Computed values

Compound  Symmetry  Case  Functional  Result
cubic Cd3Hf4O12Sn  #204  in the unit cell of SnZn3Hf4O12  DFT (PBEsol)  mean distance to the nearest neighbour 2.086 Å; mean distance from the Cd site to its 4 nearest neighbours 2.181 Å
GeSiC  Imm2  +2% biaxial strain in the (001) plane, other dimensions held  DFT (PBEsol)  mean distance to the nearest neighbour 2.070 Å; shortest distance from C to its first shell of neighbours 1.997 Å; longest distance from C to its first shell of neighbours 2.068 Å
tetragonal Cs2F4Hg  #139  (001)-plane biaxial strain: +3%, cell clamped out of plane  DFT (LDA)  mean distance to the nearest neighbour 2.423 Å; shortest distance from Cs to its first shell of neighbours 2.877 Å; longest distance from Cs to its first shell of neighbours 3.312 Å
tetragonal N2VW  #123  in the unit cell of NbVN2  DFT (PBE)  mean distance to the nearest neighbour 2.142 Å; mean distance from the W site to its 6 nearest neighbours 2.151 Å
monoclinic HfN2Zr  #12  -3.6% [010] uniaxial strain, lateral dimensions fixed  DFT (PBE)  mean distance to the nearest neighbour 2.221 Å; shortest distance from Zr to its first shell of neighbours 2.238 Å; longest distance from Zr to its first shell of neighbours 2.299 Å
trigonal HgMnS2  #156  in the unit cell of CdHgS2  DFT (PBEsol)  mean distance to the nearest neighbour 2.487 Å; mean distance from the Mn site to its 4 nearest neighbours 2.482 Å
orthorhombic CrO4Ti  #31  under +1.5% shear between [010] and [001]  DFT (PBEsol)  mean distance to the nearest neighbour 1.880 Å; shortest distance from O to its first shell of neighbours 1.829 Å; longest distance from O to its first shell of neighbours 2.019 Å
zinc(II) oxide  -  nanosheet  DFT (PBE)  mean distance to the nearest neighbour 2.020 Å; height between the outermost atoms 0.000 Å; lattice constant a 2.856 Å; mean distance from the Zn site to its 4 nearest neighbours 2.020 Å
orthorhombic AsGaInSb  #25  (010)-plane biaxial strain: +1.5%, cell clamped out of plane  DFT (r2SCAN)  mean distance to the nearest neighbour 2.619 Å; shortest distance from In to its first shell of neighbours 2.675 Å; longest distance from In to its first shell of neighbours 2.817 Å
orthorhombic N8Ta5V3  #42  under +2.25% shear between [001] and [100]  DFT (r2SCAN)  mean distance to the nearest neighbour 2.138 Å; shortest distance from N to its first shell of neighbours 2.123 Å; longest distance from N to its first shell of neighbours 2.225 Å
rhombohedral HfN5Ti4  #166  (0001)-plane biaxial strain: +2%, cell clamped out of plane  DFT (PBEsol)  mean distance to the nearest neighbour 2.155 Å; shortest distance from Ti to its first shell of neighbours 2.139 Å; longest distance from Ti to its first shell of neighbours 2.174 Å
tetragonal zirconium monohydride  #131  in the unit cell of TiH  DFT (PBEsol)  mean distance to the nearest neighbour 1.850 Å; mean distance from the Zr site to its 4 nearest neighbours 1.850 Å
trigonal CoNi2Si3Zr3  #156  (0001)-plane biaxial strain: -3%, cell clamped out of plane  DFT (PBE)  mean distance to the nearest neighbour 2.418 Å; shortest distance from Si to its first shell of neighbours 2.352 Å; longest distance from Si to its first shell of neighbours 2.853 Å
tetragonal H4HfV2  #88  (001)-plane biaxial strain: -1.5%, cell clamped out of plane  DFT (r2SCAN)  mean distance to the nearest neighbour 1.807 Å; shortest distance from V to its first shell of neighbours 1.775 Å; longest distance from V to its first shell of neighbours 1.804 Å
B2 MgSc  -  +1.6% [110] uniaxial strain, lateral dimensions fixed  DFT (r2SCAN)  mean distance to the nearest neighbour 3.115 Å; shortest distance from Sc to its first shell of neighbours 3.115 Å; longest distance from Sc to its first shell of neighbours 3.149 Å
GaB2N3  Imm2  +1.6% biaxial strain in the (001) plane, other dimensions held  DFT (PBEsol)  mean distance to the nearest neighbour 1.637 Å; shortest distance from N to its first shell of neighbours 1.582 Å; longest distance from N to its first shell of neighbours 1.654 Å
hexagonal Cu2HfMgO4  #187  in the unit cell of MgCu2TiO4  DFT (PBE)  mean distance to the nearest neighbour 2.037 Å; mean distance from the Hf site to its 5 nearest neighbours 2.051 Å
tungsten telluride  -  nanosheet, biaxial strain ε_∥ = -1.5%  DFT (PBE)  mean distance to the nearest neighbour 2.735 Å; height between the outermost atoms 3.679 Å; shortest distance from W to its first shell of neighbours 2.735 Å; longest distance from W to its first shell of neighbours 2.735 Å
tetragonal GeMoNi  #107  in the unit cell of MoGeSi  DFT (PBEsol)  mean distance to the nearest neighbour 2.617 Å; mean distance from the Ni site to its 10 nearest neighbours 2.653 Å
bismuth(III) telluride  -  nanosheet  DFT (PBE)  mean distance to the nearest neighbour 3.121 Å; height between the outermost atoms 7.572 Å; lattice constant a 4.423 Å; mean distance from the Te site to its first shell of neighbours 3.181 Å
Sr2HfTaO6  P4/mmm  +4.5% shear strain between [001] and [110]  DFT (PBE)  mean distance to the nearest neighbour 2.203 Å; shortest distance from O to its first shell of neighbours 2.025 Å; longest distance from O to its first shell of neighbours 2.087 Å
monoclinic GeN2OSi  #8  (001)-plane biaxial strain: -1.5%, cell clamped out of plane  DFT (PBE)  mean distance to the nearest neighbour 1.707 Å; shortest distance from N to its first shell of neighbours 1.744 Å; longest distance from N to its first shell of neighbours 1.852 Å
monoclinic molybdenum dibromide dioxide  #9  under +3% shear between [001] and [010]  rev-vdW-DF2  mean distance to the nearest neighbour 2.038 Å; shortest distance from Mo to its first shell of neighbours 1.741 Å; longest distance from Mo to its first shell of neighbours 1.765 Å
vanadium ditelluride  -  nanosheet  DFT (PBE)  mean distance to the nearest neighbour 2.717 Å; height between the outermost atoms 3.505 Å; lattice constant a 3.597 Å; mean distance from the V site to its 6 nearest neighbours 2.717 Å